Computed values

compound  symmetry  case  method  remark  ¹⁹⁷Au isotropic hyperfine coupling constant [MHz]  axial hyperfine constant b of the ¹⁹⁷Au nucleus (where A∥ = a + 2b) [MHz]
diamond cubic Si  No. 227  complex of a substitutional Au impurity and vanadium in an interstitial position, charge -1, spin 3/2, about C3v symmetry, nucleus: Au with 4 Si at 2.31 to 2.46 Å and 1 V at 2.61 Å, part of the defect, 2.61 Å from the atom with the most spin  r2SCAN on HSE06 geometries  transition-metal guests' couplings missed their lab check; sensitive to the k-mesh  22.9  1.47
zinc blende InP  No. 216  Au substitutional on In (Au_In), charge +1, spin 3/2, about Td symmetry, nucleus: Au with 4 P at 2.45 to 2.46 Å, part of the defect and with the most spin  r2SCAN on HSE06 geometries  transition-metal guests' couplings missed their lab check; the ground state is unsure; the orbital term is left out, and may be large  -46.4  0.00